Task: estimate the r2SCAN+rVV10 result for a neutral N interstitial in Hf2Pd (space group Fd-3m) (24-atom cell, Hf-rich).
Answer: defect formation enthalpy ΔH_f -4.8 eV

Q: What does DFT-r2SCAN give for V(Sb)^{×} (next to 1 B) in In4BSb5 (space group Cm) (supercell size: 30 atoms, reference: pure elements)?
A: The defect formation enthalpy ΔH_f is 2.2 eV.

Q: What does DFT-PBEsol give for a neutral N interstitial in Ir3B2 (space group Fdd2) (30-atom cell, B-rich)?
A: The defect formation enthalpy ΔH_f is 2.8 eV.

Task: estimate the vdW-DF2 result for As(i)^{×} in InGa3Al2As6 (space group P1) (supercell size: 24 atoms, reference: pure elements) (remark: doubtful: it includes the strain energy of another functional's geometry).
Answer: defect formation enthalpy ΔH_f 4.4 eV

Q: What does DFT (LDA) give for a neutral Cs vacancy in CsCu4S3 (space group P4/mmm) (32-atom cell, from the pure elements) (remark: doubtful: it includes the strain energy of another functional's geometry)?
A: The defect formation enthalpy ΔH_f is 2.5 eV.

Q: What does TM give for V(P)^{×} in CaPtP (space group P-3m1) (supercell size: 54 atoms, reference: pure elements) (remark: doubtful: it includes the strain energy of another functional's geometry)?
A: The defect formation enthalpy ΔH_f is 2.8 eV.

Q: What does DFT-HSE06 give for V(S)^{×} (site 4 of 8) in ordered Hg0.25Zn0.75S (space group R3m) (supercell size: 48 atoms, reference: pure elements)?
A: The defect formation enthalpy ΔH_f is 4.0 eV.

Task: estimate the SOGGA result for V(Cd)^{×} in CdHg2ZnTe4 (space group P-42m) (supercell size: 32 atoms, reference: pure elements) (remark: doubtful: it includes the strain energy of another functional's geometry).
Answer: defect formation enthalpy ΔH_f 2.1 eV

Task: estimate the MACE-MPA-0 (machine-learned potential) result for V(Al)^{×} in Al3PO7 (space group R3m) (supercell size: 33 atoms, reference: pure elements).
Answer: defect formation enthalpy ΔH_f 12.3 eV

Q: What does DFT-r2SCAN give for V(O)^{×} in IrCoPbO6 (space group P312) (supercell size: 27 atoms, reference: pure elements)?
A: The defect formation enthalpy ΔH_f is 2.1 eV.

Q: What does DFT-PBEsol give for In(i)^{×} in In2Ga2PSb3 (space group R-3m) (supercell size: 32 atoms, reference: pure elements) (remark: doubtful)?
A: The defect formation enthalpy ΔH_f is 0.8 eV.

Task: estimate the DFT-r2SCAN result for V(Pd)^{×} (site 3 of 5) in CoPd12In3 (space group P4/mmm) (supercell size: 32 atoms, reference: pure elements) (remark: doubtful: it includes the strain energy of another functional's geometry).
Answer: defect formation enthalpy ΔH_f 1.0 eV